rhombohedral Lu2C3N6 (space group No. 155), arsenic at the nitrogen position (AsN), site fraction 1/18 by r2SCAN+rVV10 => substitutional energy 2.6 eV
monoclinic Rb2CaThSe4 (space group No. 10), lanthanum at the thorium position (LaTh), site fraction 1/4 by SevenNet-0 (machine-learned potential) => substitutional energy 0.3 eV
FrKCl2 (space group R-3m), Rb substituting for K, 1 in 7 by PBEsol => substitutional energy 0.0 eV
Be2SeTe (space group I-42d), S substituting for Se, 1 in 16 by r2SCAN+rVV10 (remark: doubtful: it includes the strain energy of another functional's geometry) => substitutional energy -0.5 eV